Simulation summary

baddeleyite (ZrO2), Mg-for-Zr substitution (MgZr), charge -1, spin 1/2, about C1 symmetry, nucleus: O with 3 Zr at 2.03 to 2.18 Å, 2.87 Å from the atom with the most spin by r2SCAN on HSE06 geometries (remark: this charge is never the stable one; in a test radical the isotropic part was over 25% off the all-electron value) → isotropic hyperfine parameter a for ¹⁷O -7.30 MHz, ¹⁷O dipolar hyperfine coupling T (A∥ = a_iso + 2T) -7.10 MHz
quartz (SiO2) (No. 154), Sn-for-Si substitution (SnSi), charge -1, spin 1/2, about C1 symmetry, nucleus: O with 2 Si at 1.60 to 1.64 Å, 3.31 Å from the atom with the most spin by HSE06 hybrid DFT (remark: a lower, rearranged state exists) → isotropic hyperfine parameter a for ¹⁷O -16.1 MHz, ¹⁷O dipolar hyperfine coupling T (A∥ = a_iso + 2T) -1.27 MHz, e²qQ/h for ¹⁷O -5.53 MHz, asymmetry parameter of the electric-field-gradient (EFG) tensor 0.18, integrated spin magnetization in the atom's Voronoi volume 0.028 electrons, s contribution to the site's PAW-sphere spin magnetisation 0.002 electrons
monoclinic HfO2, C-C pair (CO–CO), charge +1, spin 1/2, on the O site with 3 Hf at a mean 2.08 Å and the O site with 3 Hf at a mean 2.08 Å, about C1 symmetry, nucleus: O with 4 Hf at 2.13 to 2.30 Å, 2.73 Å from the atom with the most spin by DD-PBE0 on HSE06 geometries → isotropic hyperfine parameter a for ¹⁷O -6.64 MHz, ¹⁷O dipolar hyperfine coupling T (A∥ = a_iso + 2T) -2.12 MHz, e²qQ/h for ¹⁷O -0.82 MHz, integrated spin magnetization in the atom's Voronoi volume 0.016 electrons
anatase (TiO2), Cu-for-Ti substitution (CuTi), charge 0, spin 3/2, about C2v symmetry, nucleus: O with 1 Cu at 2.02 Å and 2 Ti at 2.10 Å, 2.02 Å from the atom with the most spin by DD-PBE0 on HSE06 geometries (remark: a lower, rearranged state exists) → isotropic hyperfine parameter a for ¹⁷O -25.6 MHz, ¹⁷O dipolar hyperfine coupling T (A∥ = a_iso + 2T) -37.6 MHz, e²qQ/h for ¹⁷O -12.3 MHz, integrated spin magnetization in the atom's Voronoi volume 0.976 electrons
Ga1 In1 O4 Zn1 (No. 10), Mn-for-Ga substitution (MnGa), Ga and Zn ordered in rows, charge 0, spin 2, about Cs symmetry, nucleus: O with 2 Zn at 1.96 Å, 1 Mn at 1.97 Å and 1 Ga at 2.08 Å, 1.97 Å from the atom with the most spin by r2SCAN on HSE06 geometries (remark: in a test radical the isotropic part was over 25% off the all-electron value) → isotropic hyperfine parameter a for ¹⁷O -10.9 MHz, ¹⁷O dipolar hyperfine coupling T (A∥ = a_iso + 2T) 1.12 MHz
periclase (MgO), C-for-O substitution (CO), charge 0, spin 1, about D3d symmetry, nucleus: O with 6 Mg at 2.08 to 2.11 Å, 3.03 Å from the atom with the most spin, mean of 6 alike by HSE06 hybrid DFT → isotropic hyperfine parameter a for ¹⁷O -0.71 MHz, ¹⁷O dipolar hyperfine coupling T (A∥ = a_iso + 2T) -1.00 MHz, e²qQ/h for ¹⁷O 0.49 MHz, asymmetry parameter of the electric-field-gradient (EFG) tensor 0.30, integrated spin magnetization in the atom's Voronoi volume 0.008 electrons, integrated p spin density inside the atomic PAW sphere 0.007 electrons
wurtzite ZnO (No. 186), Sn-vacancy pair (SnZn–VZn), charge +2, spin 1, about Cs symmetry, nucleus: O with 4 Zn at 1.95 to 1.99 Å, 3.02 Å from the atom with the most spin, mean of 2 alike by PBEsol on HSE06 geometries → isotropic hyperfine parameter a for ¹⁷O -0.49 MHz, ¹⁷O dipolar hyperfine coupling T (A∥ = a_iso + 2T) -2.97 MHz, e²qQ/h for ¹⁷O -0.62 MHz, integrated spin magnetization in the atom's Voronoi volume 0.042 electrons
hexagonal La2O3 (P-3m1), vacancy of La next to a vacancy of O, charge -2, spin 1/2, on the O site with 4 La at a mean 2.39 Å, about Cs symmetry, nucleus: O with 6 La at 2.61 to 2.81 Å, 6.52 Å from the atom with the most spin, mean of 2 alike by DD-PBE0 on HSE06 geometries → isotropic hyperfine parameter a for ¹⁷O -7.73 MHz, ¹⁷O dipolar hyperfine coupling T (A∥ = a_iso + 2T) -1.12 MHz, e²qQ/h for ¹⁷O 0.51 MHz, integrated spin magnetization in the atom's Voronoi volume 0.009 electrons
Hf1 O4 Zr1 (No. 7), Fe-for-Hf substitution (FeHf), polar orthorhombic phase, Hf and Zr in alternate (001) planes, charge +2, spin 2, about C1 symmetry, nucleus: O with 1 Fe at 1.85 Å, 2 Zr at 2.19 to 2.65 Å and 1 Hf at 2.35 Å, 1.85 Å from the atom with the most spin by DD-PBE0 on HSE06 geometries (remark: a lower, rearranged state exists; the ground state is unsure) → isotropic hyperfine parameter a for ¹⁷O -3.04 MHz, ¹⁷O dipolar hyperfine coupling T (A∥ = a_iso + 2T) 5.22 MHz, e²qQ/h for ¹⁷O -6.65 MHz, integrated spin magnetization in the atom's Voronoi volume 0.028 electrons
β-Si3N4 (No. 176), Ge-O pair (Ge_Si–O_i), charge -1, spin 1/2, about C1 symmetry, nucleus: O with 1 Si at 1.76 Å, part of the defect and with the most spin by DD-PBE0 on HSE06 geometries (remark: this charge is never the stable one) → isotropic hyperfine parameter a for ¹⁷O -42.2 MHz, ¹⁷O dipolar hyperfine coupling T (A∥ = a_iso + 2T) -120 MHz, e²qQ/h for ¹⁷O -12.1 MHz, integrated spin magnetization in the atom's Voronoi volume 0.753 electrons
alpha-Al2O3, native O interstitial (O_i), charge +1, spin 1/2, about C1 symmetry, nucleus: O with 4 Al at 1.88 to 1.94 Å, 2.3 Å from the atom with the most spin by DD-PBE0 on HSE06 geometries → isotropic hyperfine parameter a for ¹⁷O -7.56 MHz, ¹⁷O dipolar hyperfine coupling T (A∥ = a_iso + 2T) -5.93 MHz, e²qQ/h for ¹⁷O -2.75 MHz, integrated spin magnetization in the atom's Voronoi volume 0.029 electrons
cubic Y2O3 (Ia-3), vacancy of O next to a vacancy of O, charge -1, spin 1/2, about C2 symmetry, nucleus: O with 4 Y at 2.22 to 2.34 Å, 2.34 Å from the atom with the most spin, mean of 2 alike by r2SCAN on HSE06 geometries (remark: in a test radical the isotropic part was over 25% off the all-electron value) → isotropic hyperfine parameter a for ¹⁷O -9.91 MHz, ¹⁷O dipolar hyperfine coupling T (A∥ = a_iso + 2T) -2.57 MHz
monoclinic Ga2O3, Ge-vacancy pair (GeGa–VGa), charge -1, spin 1/2, on the Ga site with 4 O at a mean 1.84 Å and the Ga site with 4 O at a mean 1.84 Å, about Cs symmetry, nucleus: O with 4 Ga at 1.87 to 2.12 Å, 2.56 Å from the atom with the most spin, mean of 2 alike by PBEsol on HSE06 geometries (remark: this charge is never the stable one) → isotropic hyperfine parameter a for ¹⁷O -2.22 MHz, ¹⁷O dipolar hyperfine coupling T (A∥ = a_iso + 2T) -7.95 MHz, e²qQ/h for ¹⁷O -2.38 MHz, integrated spin magnetization in the atom's Voronoi volume 0.046 electrons
bixbyite In2O3 (No. 206), Mg-for-In substitution (MgIn), charge 0, spin 1/2, on the In site with 6 O at a mean 2.19 Å, about C2 symmetry, nucleus: O with 1 Mg at 2.09 Å and 3 In at 2.22 to 2.49 Å, with the most spin, mean of 2 alike by PBEsol on HSE06 geometries (remark: a lower, rearranged state exists) → isotropic hyperfine parameter a for ¹⁷O -32.9 MHz, ¹⁷O dipolar hyperfine coupling T (A∥ = a_iso + 2T) -61.3 MHz, e²qQ/h for ¹⁷O -5.96 MHz, integrated spin magnetization in the atom's Voronoi volume 0.407 electrons